Simulation summary

According to r2SCAN+rVV10, BaBiP (space group Cmcm) has an EFG Vzz (Ba) of 2.02 ×10²¹ V/m², an electric field gradient asymmetry η at the barium nucleus of 0.16, an unsigned quadrupole coupling constant (QCC) of Ba of 11.5 MHz, a highest ν_NQR(Ba) of 5.80 MHz, an EFG Vzz (Bi) of -90.5 ×10²¹ V/m² and an electric field gradient asymmetry η at the bismuth nucleus of 0.11.
According to r²SCAN, Mg6AgGa (space group I4/mmm) has an EFG Vzz (Ag) of 0.73 ×10²¹ V/m², an electric field gradient asymmetry η at the silver nucleus of 0.00, an EFG Vzz (Ga) of -0.66 ×10²¹ V/m², an electric field gradient asymmetry η at the gallium nucleus of 0.00, an unsigned quadrupole coupling constant (QCC) of Ga of 2.74 MHz and a highest ν_NQR(Ga) of 1.37 MHz.
According to r2SCAN+U, Sr2Cu5F14 (space group C2/c) has an EFG Vzz (Sr) of -2.75 ×10²¹ V/m², an electric field gradient asymmetry η at the strontium nucleus of 0.57, an unsigned quadrupole coupling constant (QCC) of Sr of 20.3 MHz and a highest ν_NQR(Sr) of 3.29 MHz.
At the r²SCAN level, V6GaSn (space group Pm-3) shows an EFG Vzz (V) of -1.58 ×10²¹ V/m², an electric field gradient asymmetry η at the vanadium nucleus of 0.66, an unsigned quadrupole coupling constant (QCC) of V of 1.99 MHz, a highest ν_NQR(V) of 0.406 MHz, an EFG Vzz (Ga) of 1.17 ×10²¹ V/m² and an electric field gradient asymmetry η at the gallium nucleus of 0.00.
At the r²SCAN level, W9CoAl3C3 (space group P63/mmc) shows an EFG Vzz (Co) of -4.79 ×10²¹ V/m², an electric field gradient asymmetry η at the cobalt nucleus of 0.00, an unsigned quadrupole coupling constant (QCC) of Co of 48.6 MHz, a highest ν_NQR(Co) of 10.4 MHz, an EFG Vzz (Al) of 0.05 ×10²¹ V/m² and an electric field gradient asymmetry η at the aluminum nucleus of 0.91.
According to r²SCAN, Ba6Zn2N (space group P21/c) has an EFG Vzz (N) of -0.64 ×10²¹ V/m², an electric field gradient asymmetry η at the nitrogen nucleus of 0.16, an unsigned quadrupole coupling constant (QCC) of N of 0.318 MHz and a highest ν_NQR(N) of 0.251 MHz.
At the r²SCAN level, Sc7As3 (space group P63mc) shows an EFG Vzz (As) of -7.16 ×10²¹ V/m², an electric field gradient asymmetry η at the arsenic nucleus of 0.61, an unsigned quadrupole coupling constant (QCC) of As of 53.9 MHz and a highest ν_NQR(As) of 28.6 MHz.
At the r²SCAN level, K3LiZr3S8 (space group R-3m) shows an EFG Vzz (K) of -2.25 ×10²¹ V/m², an electric field gradient asymmetry η at the potassium nucleus of 0.76, an unsigned quadrupole coupling constant (QCC) of K of 3.28 MHz, a highest ν_NQR(K) of 1.79 MHz, an EFG Vzz (Li) of 0.011 ×10²¹ V/m² and an electric field gradient asymmetry η at the lithium nucleus of 0.00.
At the r²SCAN level, CaYMgAg (space group P4mm) shows an EFG Vzz (Mg) of 0.33 ×10²¹ V/m², an electric field gradient asymmetry η at the magnesium nucleus of 0.00, an unsigned quadrupole coupling constant (QCC) of Mg of 1.58 MHz, a highest ν_NQR(Mg) of 0.474 MHz, an EFG Vzz (Ag) of -2.97 ×10²¹ V/m² and an electric field gradient asymmetry η at the silver nucleus of 0.00.
According to r²SCAN, LaAgSn (space group P-6m2) has an EFG Vzz (La) of -1.30 ×10²¹ V/m², an electric field gradient asymmetry η at the lanthanum nucleus of 0.00, an unsigned quadrupole coupling constant (QCC) of La of 6.48 MHz, a highest ν_NQR(La) of 1.39 MHz, an EFG Vzz (Ag) of 13.2 ×10²¹ V/m² and an electric field gradient asymmetry η at the silver nucleus of 0.00.
According to r²SCAN, La3AgAl3Si2 (space group P-62m) has an EFG Vzz (Al) of 0.98 ×10²¹ V/m², an electric field gradient asymmetry η at the aluminum nucleus of 0.88, an unsigned quadrupole coupling constant (QCC) of Al of 3.49 MHz, a highest ν_NQR(Al) of 0.940 MHz, an EFG Vzz (Si) of -5.30 ×10²¹ V/m² and an electric field gradient asymmetry η at the silicon nucleus of 0.00.
At the r2SCAN+U level, PbCuVO4(OH) (space group Pnma) shows an EFG Vzz (Pb) of 14.8 ×10²¹ V/m², an electric field gradient asymmetry η at the lead nucleus of 0.31, an EFG Vzz (Cu) of -17.4 ×10²¹ V/m², an electric field gradient asymmetry η at the copper nucleus of 0.45, an unsigned quadrupole coupling constant (QCC) of Cu of 92.6 MHz and a highest ν_NQR(Cu) of 47.8 MHz.
At the r2SCAN+rVV10 level, Ba2SeS (space group R-3m) shows an EFG Vzz (Ba) of 0.10 ×10²¹ V/m², an electric field gradient asymmetry η at the barium nucleus of 0.00, an unsigned quadrupole coupling constant (QCC) of Ba of 0.570 MHz, a highest ν_NQR(Ba) of 0.285 MHz, an EFG Vzz (Se) of 0.73 ×10²¹ V/m² and an electric field gradient asymmetry η at the selenium nucleus of 0.00.
At the r²SCAN level, ZrNiGa (space group P-62m) shows an EFG Vzz (Zr) of 3.22 ×10²¹ V/m², an electric field gradient asymmetry η at the zirconium nucleus of 0.89, an unsigned quadrupole coupling constant (QCC) of Zr of 13.7 MHz, a highest ν_NQR(Zr) of 3.69 MHz, an EFG Vzz (Ga) of -2.76 ×10²¹ V/m² and an electric field gradient asymmetry η at the gallium nucleus of 0.74.
According to r²SCAN, Ca3Cu2O5 (space group Immm) has an EFG Vzz (Cu) of 0.99 ×10²¹ V/m², an electric field gradient asymmetry η at the copper nucleus of 0.01, an unsigned quadrupole coupling constant (QCC) of Cu of 5.29 MHz and a highest ν_NQR(Cu) of 2.65 MHz.
According to r2SCAN+U, Ra4YMn3O12 (space group R-3m) has an EFG Vzz (Y) of 1.63 ×10²¹ V/m² and an electric field gradient asymmetry η at the yttrium nucleus of 0.00.
At the r²SCAN level, TbMn2Si2 (space group I4/mmm) shows an EFG Vzz (Mn) of -0.86 ×10²¹ V/m², an electric field gradient asymmetry η at the manganese nucleus of 0.92, an unsigned quadrupole coupling constant (QCC) of Mn of 6.86 MHz, a highest ν_NQR(Mn) of 1.84 MHz, an EFG Vzz (Si) of 1.60 ×10²¹ V/m² and an electric field gradient asymmetry η at the silicon nucleus of 0.14.
According to r²SCAN, MgVNi6 (space group P4/mmm) has an EFG Vzz (Mg) of 0.19 ×10²¹ V/m², an electric field gradient asymmetry η at the magnesium nucleus of 0.00, an unsigned quadrupole coupling constant (QCC) of Mg of 0.921 MHz, a highest ν_NQR(Mg) of 0.276 MHz, an EFG Vzz (V) of 0.21 ×10²¹ V/m² and an electric field gradient asymmetry η at the vanadium nucleus of 0.00.
At the r²SCAN level, Sr2MgRh4P3 (space group P-4m2) shows an EFG Vzz (Sr) of 3.31 ×10²¹ V/m², an electric field gradient asymmetry η at the strontium nucleus of 0.31, an unsigned quadrupole coupling constant (QCC) of Sr of 24.4 MHz, a highest ν_NQR(Sr) of 4.04 MHz, an EFG Vzz (Mg) of 0.13 ×10²¹ V/m² and an electric field gradient asymmetry η at the magnesium nucleus of 0.00.
According to r2SCAN+rVV10, Tl2PbSnCl6 (space group P21/c) has an EFG Vzz (Tl) of -3.75 ×10²¹ V/m², an electric field gradient asymmetry η at the thallium nucleus of 0.49, an EFG Vzz (Pb) of -2.54 ×10²¹ V/m², an electric field gradient asymmetry η at the lead nucleus of 0.92, an EFG Vzz (Sn) of -1.12 ×10²¹ V/m² and an electric field gradient asymmetry η at the tin nucleus of 0.71.
According to r²SCAN, Rb2Zn(SO4)2·6H2O (space group P21/c) has an EFG Vzz (Rb) of 1.40 ×10²¹ V/m², an electric field gradient asymmetry η at the rubidium nucleus of 0.78, an unsigned quadrupole coupling constant (QCC) of Rb of 4.50 MHz, a highest ν_NQR(Rb) of 2.47 MHz, an EFG Vzz (Zn) of -3.37 ×10²¹ V/m² and an electric field gradient asymmetry η at the zinc nucleus of 0.45.
At the r²SCAN level, SrCo3B2 (space group P6/mmm) shows an EFG Vzz (Sr) of 23.3 ×10²¹ V/m², an electric field gradient asymmetry η at the strontium nucleus of 0.00, an unsigned quadrupole coupling constant (QCC) of Sr of 172 MHz, a highest ν_NQR(Sr) of 28.6 MHz, an EFG Vzz (Co) of -2.77 ×10²¹ V/m² and an electric field gradient asymmetry η at the cobalt nucleus of 0.12.
At the r²SCAN level, Nb4Al2C (space group Fd-3m) shows an EFG Vzz (Al) of 1.02 ×10²¹ V/m², an electric field gradient asymmetry η at the aluminum nucleus of 0.00, an unsigned quadrupole coupling constant (QCC) of Al of 3.62 MHz, a highest ν_NQR(Al) of 1.09 MHz, an EFG Vzz (C) of -0.47 ×10²¹ V/m² and an electric field gradient asymmetry η at the carbon nucleus of 0.00.
At the r²SCAN level, Co2Pd2Pt (space group Immm) shows an EFG Vzz (Co) of -4.95 ×10²¹ V/m², an electric field gradient asymmetry η at the cobalt nucleus of 0.10, an unsigned quadrupole coupling constant (QCC) of Co of 50.3 MHz, a highest ν_NQR(Co) of 10.8 MHz, an EFG Vzz (Pd) of 1.88 ×10²¹ V/m² and an electric field gradient asymmetry η at the palladium nucleus of 0.62.